Calculated properties

Calculations on YSc₂Ga₃N₆ (space group Cm, no. 8) with GGA-PBEsol yield a mean distance from the Ga site to its 6 nearest neighbours of 2.215 Å.
Calculations on Ge₂GaSbTe₅ (space group Cm, no. 8) with r²SCAN yield a mean distance from the Ga site to its 6 nearest neighbours of 2.999 Å.
With GGA-PBE, we obtain for ScGaSi₂O₇ (space group C2, no. 5) a mean distance from the Ga site to its 6 nearest neighbours of 2.033 Å.
With r²SCAN, we obtain for Ga₃As₂Sb (space group P2/m, no. 10) a mean distance from the Ga site to its 6 nearest neighbours of 2.740 Å.
Calculations on Ga₃Sb₃Se₄Te₅ (space group Cm, no. 8) with PBE+D3(BJ) yield a mean distance from the Ga site to its 6 nearest neighbours of 2.796 Å.
With GGA-PBE, we obtain for ordered Ga₀.₇₅In₀.₂₅N (space group C2/m, no. 12) a mean distance from the Ga site to its 6 nearest neighbours of 2.201 Å.
With GGA-PBE, we obtain for Y₂Sc₃GaN₆ (space group Cm, no. 8) a mean distance from the Ga site to its 6 nearest neighbours of 2.309 Å.
With GGA-PBE, we obtain for Sc4AlGaN6 (space group C2) a mean distance from the Ga site to its 6 nearest neighbours of 2.198 Å.